Computed values

Formula & Symmetry & Case & Functional & Remark & Result \\
\hline
Sr3ZrSn2O9 & P-3m1 & - & SevenNet-l3i5 (machine-learned potential) & - & V/N 14.2 Å³/atom \\
InScAlN₃ & #4 & - & PET-OMat-S+D3(BJ) (machine-learned potential) & - & formation energy from the elements -1.11 eV/atom \\
ordered Si₀.₅Ge₀.₅ & #166 & - & GFN1-xTB (tight binding) & - & V/N 23.0 Å³/atom \\
Mo6CaS8 & R-3 & - & GFN1-xTB (tight binding) & - & D(E) averaged from about 0.4 eV below to about 0.4 eV above E_F 0.559 states/eV per atom \\
ordered NbAs₀.₂₅P₀.₇₅ & #8 & biaxially strained by +1% in the (001) plane & DFT-LDA & - & lattice constant a 11.90 Å; b-axis length 3.350 Å; c lattice constant 6.642 Å; mass density 7.057 g cm⁻³; mean distance to the closest neighbouring atom 2.526 Å; shortest P–neighbor distance in the first coordination shell 2.517 Å \\
MgZnSnO4 & Imma & at 1.5 GPa & DFT (PBEsol) & - & maximum first-shell bond length around zinc 2.168 Å; (V − V_0)/V_0 -0.995 % \\
Pd5CoSi2Ge & Amm2 & - & DFT (PBE) & - & D(E) averaged from about 0.2 eV below to about 0.2 eV above E_F 0.454 states/eV per atom \\
RhPt & #123 & - & DFT (PBEsol) & - & V/N 14.2 Å³/atom \\
Bi6TeSe5 & P3m1 & -0.5% biaxial strain in the (0001) plane & PET-OMAD-S+D3(BJ) (machine-learned potential) & - & strain energy 0.187 meV/atom; average in-plane stress (tensile positive) -0.224 GPa \\
lead chloride (PbCl₂) & - & free-standing 2D crystal & DFT (PBEsol) & - & electron affinity 4.30 eV \\
GeSnO₃ & #221 & - & PET-OMAD-S (machine-learned potential) & - & longitudinal wave velocity of the polycrystalline aggregate 6.480 km/s; transverse elastic wave velocity in the polycrystal 3.336 km/s; θ_D from the mean sound velocity 474.4 K \\
TiWPtCu & #99 & - & EAM (force field) & doubtful: it relaxed to a cell whose proportions differ from the given one's by over 8% & C44 91.86 GPa; ν (Hill average) 0.372; longitudinal wave velocity of the polycrystalline aggregate 4.286 km/s; transverse elastic wave velocity in the polycrystal 1.932 km/s; θ_D from the mean sound velocity 262.9 K \\
ordered Sr₀.₅Ba₀.₅ZrO₃ & #225 & - & DFT (PBE) & - & V/N 14.8 Å³/atom \\
Ga3N2As & I-4m2 & - & AM05 & - & V/N 14.5 Å³/atom \\
ordered SrZr₀.₅Ti₀.₅O₃ & #38 & at a pressure of 2 GPa & DFT (PBEsol) & - & maximum first-shell bond length around strontium 3.143 Å; (V − V_0)/V_0 -1.359 % \\
ordered WS₁.₇₅Se₀.₂₅ & #156 & biaxially strained by +0.8% in the (0001) plane & r2SCAN+rVV10 & - & strain energy 2.180 meV/atom; average in-plane stress (tensile positive) 2.344 GPa \\